{"compound": "clean Ir(111)", "system": "ordered monolayer of the thiol C11H25NS (R-SH → RS* + ½ H2, R = 11-aminoundecyl), 3.93 molecules/nm², 1 per cell", "method": "rev-vdW-DF2", "remark": "this kind of calculation missed its lab check; such changes were mostly too negative", "work function shift ΔΦ on coating [eV]": -2.93}
{"compound": "a-InGaO (In:Ga = 1:1)", "system": "O atom (bonded to 2 In and 2 Ga at 1.92 to 2.39 Å), pristine structure from quench run 8", "method": "r²SCAN with semicore states", "remark": "such values missed their lab check; a learned potential made the glass", "C_Q(¹⁷O) [MHz]": 2.82}
{"compound": "titanium-doped Ga2O3 in the α (R-3c) phase (Ti on 3.12% of Ga sites, 1.3×10²¹ Ti atoms per cm³)", "system": "neutral-dopant supercell, cell held at the pristine r2SCAN lattice, point symmetry 1 at the site, spin-orbit coupling omitted", "method": "LAK on r²SCAN geometries", "remark": "not checked against measurements; another form is close in energy, and other methods may prefer it", "magnetic moment per dopant atom [Bohr magnetons]": 0.96, "Ti local moment [Bohr magnetons]": 0.84, "local magnetic moment on the neighbors of Ti [Bohr magnetons]": -0.01}
{"compound": "bare Rh(111)", "system": "band of the Zn-C stretch of CH2 bonded to C and Zn (one mode per cell) at the reacting site after the step ZnEt2 → ZnEt* + Et*, 1.0 nm² cell", "method": "r²SCAN+rVV10", "remark": "the product may have lower forms", "average bond length for the stretching mode [Å]": 1.961, "bond-projected interatomic force constant in Cartesian coordinates [eV/Å²]": 8.9}
{"compound": "Zn_6 on TiN(111):NH, with NH in all sites of the next N layer", "system": "putative global minimum, unreacted with the surface", "method": "PBEsol", "remark": "the same calculation in r2SCAN+rVV10 missed its lab check; includes a change of depth between the clusters; an idealized termination", "energy cost of dividing into two surface-bound clusters with 4 and 2 atoms [eV]": 0.88, "energy cost of dividing into two surface-bound clusters with 3 and 3 atoms [eV]": 1.43}
{"compound": "Mo at the Σ5 (210)[001] symmetric tilt grain boundary in fcc Cu", "system": "substituting for Cu, 1.17 solute atoms per nm²", "method": "r2SCAN", "remark": "the functionals differ on the solute's moment", "Mo dopant magnetic moment [Bohr magnetons]": 1.36}
{"compound": "Si (silicon)", "system": "(N_{Si}–Se_{Si}) defect complex, charge 0, spin 1/2, about C3v symmetry, nucleus: N with 3 Si at 1.83 Å, part of the defect, 4.56 Å from the atom with the most spin", "method": "HSE06", "remark": "the cell is far too small for this state; sensitive to the k-mesh", "¹⁴N Fermi contact hyperfine constant [MHz]": 23.1, "¹⁴N dipolar HFCC A_dip (A∥ = A_iso + 2A_dip) [MHz]": 0.43, "¹⁴N nuclear quadrupole coupling constant [MHz]": -3.49, "asymmetry parameter of the electric-field-gradient (EFG) tensor": 0.00, "local spin population from Voronoi analysis [electrons]": 0.016, "s-orbital spin population in the atom's PAW sphere [electrons]": 0.007}
{"compound": "pre-reaction complex of the gas-phase protolysis Sn(CH3)(OH)3 + H2O → Sn(OH)4 + CH4", "system": "in the singlet electronic state", "method": "PBE0-D3(BJ)//ωB97X-D3(BJ)", "remark": "not checked against measurements", "H_rel (298 K, separated reactants as zero) [kJ/mol]": -37.6}
{"compound": "bare hexagonal La2O3(0001)", "system": "surface O atom (bonded to 3 La, and to C of the adsorbate; 0.4 Å above the adsorbate-free surface's top heavy atom) beside intact adsorbed hexafluoroacetylacetone (enol), coverage 0.83 per nm²", "method": "r²SCAN+rVV10", "d_min(O–La) [Å]": 2.56, "length of the longest oxygen–lanthanum bond [Å]": 2.62, "bond length between surface O and adsorbate C [Å]": 1.40}
{"compound": "β-Si3N4(0001) with respective NH2 and NH surface densities of 6.0 and 6.0 nm⁻²", "system": "reaction N-H* + Mg(EtCp)2 → N-Mg(EtCp)* + EtCpH (first ligand exchange), lateral cell size 1.50 nm²", "method": "r²SCAN+rVV10", "remark": "a ligand has slipped in that state", "ZPE correction to E_ads (before reaction) [eV]": 0.01}
{"compound": "a-InGaO (In:Ga = 2:1)", "system": "In atom (bonded to 6 O; 2.67 Å from the defect) at an O vacancy holding one H (charge +1; as H on metal; the missing O was bonded to 2 In and 1 Ga; nearest metals Ga at 1.9 Å, In at 2.1 Å, In at 2.7 Å, In at 3.3 Å and In at 3.5 Å)", "method": "r2SCAN", "remark": "not checked against measurements; a learned potential made the glass; without the cell's charged background, about 0.2 eV higher per unit of positive charge; with the core hole its sign may differ", "initial-state In 1s binding energy relative to the average for indium in the defect-free film [eV]": 0.56, "In 1s BE shift (initial state only, same atom, defective minus pristine) [eV]": 0.61}
{"compound": "zinc-blende GaAs", "space_group": "F-43m", "system": "O on As's site, net spin 0 μB at charge +1 and 1 μB at charge 0", "method": "HISS", "remark": "one charge is never the lowest (negative U); such values missed their lab check", "Franck–Condon energy EFC in final charge state +1, from the ground-state geometry of initial charge state 0 [eV]": 0.52, "Huang–Rhys factor S for relaxation in charge state +1 from the geometry of charge state 0": 34, "effective mode energy in charge state +1, one-dimensional +1/0 configuration coordinate [meV]": 15, "Franck–Condon energy EFC in final charge state 0, from the ground-state geometry of initial charge state +1 [eV]": 0.35, "Huang–Rhys factor S for relaxation in charge state 0 from the geometry of charge state +1": 23, "effective mode energy in charge state 0, one-dimensional +1/0 configuration coordinate [meV]": 15}
{"compound": "cubic diamond (carbon)", "system": "(S_{C}–C_{i}) defect complex, lowest-energy structure taken separately for each charge", "method": "HSE06", "lowest of the three principal elastic dipole components, charge +1, Fermi level pinned to the VBM (positive = lattice dilation) [eV]": 25.4, "intermediate principal value of the elastic dipole tensor (positive = expansive) for charge state +1, Fermi level at the VBM [eV]": 44.4, "elastic dipole tensor, max. principal value (q = +1, EF at VBM, > 0 for expansion) [eV]": 75.4}
{"compound": "HfZrO4 (HZO)", "space_group": "No. 7", "system": "(C_{O}–N_{O}) defect complex, polar orthorhombic phase, Hf and Zr in alternate (001) planes, charge 0, spin 1/2, on the O site with 2 Hf and 2 Zr at a mean 2.19 Å and the O site with 2 Hf and 2 Zr at a mean 2.19 Å, about C1 symmetry, nucleus: N with 1 C at 1.43 Å, 2 Zr at 2.15 to 2.17 Å and 2 Hf at 2.41 to 2.56 Å, part of the defect, 1.43 Å from the atom with the most spin", "method": "DD-PBE0 on HSE06 geometries", "remark": "the sign means little, as η is near 1", "¹⁴N nuclear quadrupole coupling constant [MHz]": -2.55}
{"compound": "VN (vanadium nitride)", "space_group": "No. 187", "system": "vacancy-mediated Ir diffusion, occupying the N lattice site, associated with a missing N atom", "method": "optB86b-vdW on r²SCAN geometries", "remark": "the same calculation in r2SCAN missed its lab check; may not be converged with the cell's size; an upper bound", "activation energy for diffusion with a frozen-in vacancy concentration [eV]": 2.23}
{"compound": "monoclinic HfO2(-111), initially bare, with O replaced by 2 F at 10.7 per nm²", "system": "recoil ejection of HfF5 from the surface, outward-normal kick to the whole HfF5 group incl. shared ligands, 2 Hf-F and 3 F-Hf bonds to the surface, Hf 1.89 Å below the highest atom, 1.31 nm² cell, 0 K", "method": "r2SCAN", "remark": "not checked against measurements", "energy to remove a neutral HfF5 fragment to infinity without any relaxation [eV]": 13.90}